| compound | system | theory | remark | Hf 4f7/2 core-level shift with respect to the substrate line [eV] |
|---|---|---|---|---|
| hydroxylated monoclinic HfO2(-111), with 2.3 terminal OH and 2.3 bridging OH per nm² | surface Hf atom (bonded to 6 O, and to N of the adsorbate; 1.8 Å below the adsorbate-free surface's top heavy atom) beside intact adsorbed BuNH2, coverage 0.76 per nm² | PBEsol ΔSCF on r2SCAN+rVV10 geometries | its lab check passed, but had no case like this; less sure for a transition metal in a compound | 0.06 |